First-principles data

* hafnium zirconate (HfZrO$_4$) in Pc, vacancy–tungsten defect pair (V$_{O}$–W$_{Hf}$), polar orthorhombic phase, Hf and Zr in alternate (001) planes, charge -1, spin 1/2, on the O site with 1 Hf and 2 Zr at a mean 2.11 Å, about C1 symmetry, nucleus: Zr with 6 O at 2.02 to 2.27 Å, 3.1 Å from the atom with the most spin: DD-PBE0 on HSE06 geometries (remark: not checked against measurements; this charge is never the stable one; the ground state is unsure; the sign means little, as η is near 1) ⁹¹Zr quadrupole coupling constant C$_Q$ -23.6 MHz